DFT results

formula & case & theory & R(H-C) in the transition-state geometry, new bond [Å] & R(V-O) in the transition-state geometry, new bond [Å] & d(O–H) at the TS (bond cleaved) [Å] & length of the shortest of 5 scissile V–C bonds in the TS geometry [Å] & TS bond length r(V–C), longest of 5 bonds broken in the reaction [Å] & lower-bound estimate of the transition structure's imaginary frequency [1/cm] \\
\hline
α-cristobalite SiO$_2$(101) surface with a single-silanol density of 4.9 nm⁻² & reaction O-H* + VCp2 → O-V(C5H5)* + CpH (first ligand exchange), in-plane supercell area 1.63 nm² & r2SCAN+rVV10 & 1.39 & 2.08 & 1.24 & 2.30 & 2.96 & 1166 \\